Task: estimate the DFT-r2SCAN result for Co₆Zn₃SnPb₂ (#71).
Answer: formation enthalpy 0.30 eV per atom

Q: What does DFT-HSE06 give for Tl₂Au₄SbBi (#69) (remark: doubtful: it includes the strain energy of another functional's geometry)?
A: The formation enthalpy is 0.03 eV per atom.

Q: What does DFT-PBEsol give for V₂Zn₂C (#166)?
A: The formation enthalpy is -0.30 eV per atom.

Q: What does DFT-r2SCAN give for La2Rh2Sb (Immm)?
A: The formation enthalpy is -0.99 eV per atom.

Task: estimate the rVV10 result for TaBSe (#166).
Answer: formation enthalpy -0.71 eV per atom

Task: estimate the DFT-r2SCAN result for AlHfPtPd (#216).
Answer: formation enthalpy -1.00 eV per atom

Q: What does optB88-vdW give for Ga₆P₃As₂Sb (#25) (remark: doubtful: it includes the strain energy of another functional's geometry)?
A: The formation enthalpy is -0.31 eV per atom.

Task: estimate the DFT-r2SCAN result for ordered ZnSi₀.₂₅Ge₀.₇₅N₂ (#1).
Answer: formation enthalpy -0.49 eV per atom